Formula, Space group, Case, Functional, Result
NaPb2ReO6, Fm-3m, -, WC, volume 13 Å³/atom
NiPtCo, Imm2, -, PET-OMat-S (machine-learned potential), shear modulus (Hill average) 92.21 GPa; Young's modulus (Hill average) 234.6 GPa; Poisson's ratio (Hill average) 0.272; longitudinal speed of sound in a polycrystal 4.624 km/s; transverse speed of sound in a polycrystal 2.587 km/s; elastic Debye temperature 368.8 K
niobium diarsenide (NbAs2), C2/m, "(100) surface plane, film 8.1 angstroms in thickness", MS2, work function 4.6 eV
Be3ZnSTeSe2, Cm, "(010) surface, 7.6 Å film", HSE06@PBE, calculated smallest direct gap 2.746 eV